- Ba1 Bi1 H1 Mg1 (No. 156): QSGW with the vertex band gap by QSGW with the vertex 2.39 eV, least direct gap by QSGW with the vertex 2.57 eV
- Ba1 Cd1 H1 Sb1 (No. 156): QSGW with the vertex band gap by QSGW with the vertex 1.80 eV, least direct gap by QSGW with the vertex 1.84 eV